DFT results

* W₃Ti (Fm3̄m), in the W₃Mo lattice: HISS (remark: doubtful) density of states within about 0.2 eV of the Fermi level 0.659 states/eV per atom
* Na₂MgZnSTe₂ (Cm): HSE06 calculated band gap 2.75 eV
* RuIr₃ (Pmmm): r²SCAN volume 14.0 Å³/atom
* cubic double perovskite Sr₂MnTeO₆: PBEsol (remark: not the ground state) magnetic moment 0.50 μB/atom
* chalcopyrite MgGeAs₂, P = 2 GPa: r²SCAN (remark: without LO-TO splitting) highest zone-center phonon 307 cm-1
* Ir₂SnPb₃ (Pn3̄m), shear strain of +4.5% between the [001] and [110] directions: r²SCAN shear stress 0.747 GPa
* MgHgO2 (R-3m), -1% uniaxial strain along [1-100]: DD-RSH-CAM calculated band gap 4.17 eV
* Sb₄Se₄ICl₃ (Cm): MACE-MPA-0+D3(BJ) (machine-learned potential) shear modulus (Hill average) 8.18 GPa, Young's modulus (Hill average) 21.28 GPa, highest zone-centre vibration of the computed cell 231.3 cm⁻¹, energy of mixing from SbSeCl and SbSeI in the R-3m structure 2.480 meV/atom, Poisson's ratio (Hill average) 0.301
* Sc₃AlN₄ (I4/mmm): r²SCAN (remark: without LO-TO splitting) highest zone-center phonon 613 cm-1
* Zr3TiFe2Al6 (R3m): r²SCAN (remark: doubtful) density of states within about 0.4 eV of the Fermi level 0.703 states/eV per atom, spin polarisation near the Fermi level 4.43 %, shear modulus (Hill average) 85.18 GPa, Young's modulus (Hill average) 207.3 GPa, highest zone-centre vibration of the computed cell 489.2 cm⁻¹, largest spin moment on one atom 2.611 μB
* BaCaMg (I4mm), on the lattice of BaCaZn: PBEsol resistivity times mean free path, ρλ (in the basal plane) 14.82 10⁻¹⁶ Ω m², resistivity times mean free path, ρλ (along c) 21.32 10⁻¹⁶ Ω m²
* Sr2LaYAg2Se6 (Cm), on the lattice of Sr2YLuAg2Se6: r²SCAN (remark: doubtful) mean electronic relative permittivity 6.913, long-wavelength refractive index (mean over directions) 2.629
* HfNbZn2 (Fm-3m): PET-OMAD-S (machine-learned potential) (remark: without LO-TO splitting) highest zone-center phonon 194 cm-1
* BaEuRu₂Ir₂Ge₄ (C222): r²SCAN magnetic moment 0.69 μB/atom
* Mn₄Al₄SiGe₃ (I4mm): PBEsol volume 14.2 Å³/atom
* Ga₃AlPAs₃ (P3m1), under biaxial strain of -1% in the (0001) plane: r2SCAN+D4 calculated smallest direct gap 1.466 eV